DFT results

Mg22SnTe24(120) slab (No. 38)
functional: DFT (r2SCAN)
surface energy: 0.47 J/m2

Zr5TiGeN2Te (Pmmn)
functional: PBEsol, with faces that a learned potential relaxed and DFT didn't
formation energy of a 5 nm particle, from slabs that a learned potential relaxed and DFT didn't: -1.011 eV per atom

Sr3Lu(BO3)3 (No. 1)
functional: hybrid DFT (HSE06)
net magnetic moment: 0.00 μB/atom

TiTa6V12WS38 (No. 1)
functional: DFT (r2SCAN)
shear modulus: 29 GPa
Young's modulus: 69 GPa

Rb2NaRuBr6 (No. 12)
functional: r2SCAN+rVV10
remark: the magnetic order is undecided
net magnetic moment: 0.00 μB/atom

PrO(NO3) (No. 190)
functional: DFT (r2SCAN)
remark: 4f levels left out
calculated band gap: 2.08 eV

Ru2RhGe3 (No. 19)
functional: DFT (r2SCAN)
density: 10.03 g/cm³
energy above competing phases: 53 meV/atom
cohesive energy: 5.26 eV/atom
states at Fermi level: 0.33 per eV per atom

Ba4LaAsS4 (No. 87)
functional: HSE06+D3
formation energy: -2.26 eV/atom

PbO2 (No. 2)
functional: DFT (r2SCAN)
formation energy: -0.92 eV/atom
expt.: PbO2 (tetragonal, P42/mnm): formation enthalpy = -277.4 kJ/mol, or -0.9584 eV/atom (298 K)

Nb2O5 (No. 12)
functional: r2SCAN+rVV10
formation energy: -2.79 eV/atom
expt.: Nb2O5 (phase not stated): formation enthalpy = -1940 kJ/mol (298 K)

PbBi14TcAs8S12 (No. 8)
functional: r2SCAN+rVV10
formation energy: -0.20 eV/atom

TaBN (No. 164)
functional: r2SCAN+D4
volume: 11.4 Å³/atom

luzonite Ga3AlAs4
functional: hybrid DFT (HSE06)
calculated least direct gap: 1.74 eV
expt.: Ga0.75Al0.25As (alloy, F-43m): band gap = 1.81 eV (film, 300 K, direct, reflectivity)

BeAl2Si2O8 (No. 142)
functional: DFT (r2SCAN)
density: 3.64 g/cm³
energy above competing phases: 40 meV/atom
cohesive energy: 6.41 eV/atom

Ge2Ru3O10 (No. 65), double counting: fixed, kelvin: 600
functional: r2SCAN+DMFT at 600 K with a fixed double counting
magnetic ions' share of the states at the poorer edge of the gap by DMFT, taken as 0 if there is no gap or a wide band sets it: 0.00 %

SrCu2Al3 (No. 191)
functional: DFT (r2SCAN)
volume: 17.9 Å³/atom

LaRh2Si2 (No. 139)
functional: DFT (r2SCAN)
formation energy: -1.13 eV/atom

Sr5N3 (No. 12)
functional: r2SCAN+rVV10
bulk modulus: 37 GPa

ThZrO4 (No. 13)
functional: DFT (r2SCAN)
volume: 13.6 Å³/atom

TiAl2Si (No. 139)
functional: DFT (r2SCAN)
net magnetic moment: 0.00 μB/atom

CaAu(101) slab (No. 62)
functional: DFT (r2SCAN)
surface energy: 0.76 J/m2

Zr3SbO8 (No. 1)
functional: DFT (r2SCAN)
density: 5.98 g/cm³
cohesive energy: 6.64 eV/atom

La2NiHfO6 (P21/c), ion: O, by: vacancy, directions: 3
functional: a learned potential (on structures that it relaxed and DFT didn't)
migration barrier for O by vacancies in all three directions, by a learned potential: 1.14 eV

Sm4RhSn4 (No. 62)
functional: DFT (r2SCAN)
remark: 4f levels left out
calculated band gap: 0.00 eV